rev-vdW-DF2 predicts that PdFeP (100) (P4/nmm) (t_film = 10.8 Å) has a density of states within about 0.2 eV of the Fermi level of 0.838 states/eV per atom, a spin polarisation near the Fermi level of -19.19 % and a largest spin moment on one atom of 1.962 μB.
r²SCAN predicts that the (111) surface of Hf6Zr2N (Fm-3m) (5.1 Å film) has a density of states within about 0.2 eV of the Fermi level of 1.346 states/eV per atom.
r²SCAN predicts that Rh3Cr (100) (I4/mmm) (t_film = 5.6 Å) (remark: doubtful) has a density of states within about 0.2 eV of the Fermi level of 1.132 states/eV per atom, a spin polarisation near the Fermi level of 32.58 % and a largest spin moment on one atom of 3.468 μB.
AM05 gives In2AuNi (11-20) (P-3m1) (t_film = 4.2 Å) a density of states within about 0.2 eV of the Fermi level of 0.581 states/eV per atom.